When unstrained GeO2 (rutile, P42/mnm) is measured, the band gap is 4.68 eV. At the GW (G₀W₀@PBE) level, germanium dioxide [I41/amd, no. 141] (on the lattice of TiO2) shows a calculated direct band gap of 3.708 eV.